formula  symmetry  case  functional  remark  specific surface energy [J/m²]
(010) Cd₂Nb₂O₇ surface  Ima2  -  r²SCAN  -  1.35
(110) AgBiI₄ surface  P2/c  -  r2SCAN+D4  -  0.19
(101̄2) LaAl₃ surface  P6₃/mmc  -  r²SCAN  -  1.02
(211) ZrFe₄Si₂ surface  Pnnm  -  r²SCAN  -  2.14
(100) TiV₃Pt₈ surface  Amm2  -  r²SCAN  -  1.83
(321) LaCo₂P₄ surface  I4/mmm  without spin polarization  GGA-PBEsol  -  1.13
InGaAs2  Pna21  (120) surface  r2SCAN+rVV10  -  0.66
(103) Hf₂Zn₂GeSi surface  Pmn2₁  -  r²SCAN  -  1.38
(512) InGa₄Sb₅ surface  Imm2  -  r²SCAN  -  0.53
MnGa4Al  I4/mcm  (100) surface  r²SCAN  -  1.06
(101) NaLiZnGeO₄ surface  I4̄  -  r2SCAN+rVV10  -  1.24
(101̄0) CaCu5-type LaNi₅ surface  P6/mmm  -  r²SCAN  -  1.84
(213̄0) LuAlO₃ surface  P6₃cm  -  r²SCAN  -  1.18
(010) K₂NaAlAs₂ surface  Ibam  -  r2SCAN+rVV10  -  0.26
(001) Cs₂Cu₄TiMoTe₄Se₄ surface  C2  -  r²SCAN  may be polar  0.34
(011̄3) CuTcO₄ surface  P3₁21  -  r2SCAN+U+rVV10  perhaps lowered by a distortion  0.41